Calculated properties

formula & case & functional & closest Si(ads)–Rh(surf) contact [Å] & closest H(ads)–Rh(surf) contact [Å] & shortest Si_ads–Si_surf distance [Å] & longest Si-H bond length in the adsorbate [Å] & longest Si–Si bond in the adsorbed species [Å] \\
\hline
SiH3SiH2SiH2 adsorbed on Si-terminated MnP-type RhSi(011) (axes b < a < c) precovered with 8.8 Cl per nm² & cell cross-section 1.58 nm^2 & rev-vdW-DF2 & 2.38 & 1.63 & 2.87 & 1.85 & 2.39 \\